{"compound": "SrCaHf2Sb4", "space_group": "P2/m", "method": "PET-OMat-S (machine-learned potential)", "energy of mixing from CaHfSb2 and SrHfSb2 in the R-3m structure [meV/atom]": 5.699}